crystal, system, theory, Lu 6s share of the orbital emptied by vertical ionization [%], I 5p share of the orbital emptied by vertical ionization [%], Lu 5d share of the orbital emptied by vertical ionization [%], share of the orbital emptied by vertical ionization that lies outside the free atoms' occupied shells [%], root-mean-square radius of the orbital emptied by vertical ionization [Å]
gaseous LuI, name: lutetium monoiodide, ωB97M-V//ωB97X-D3(BJ), 79, 8, 5, 6, 2.1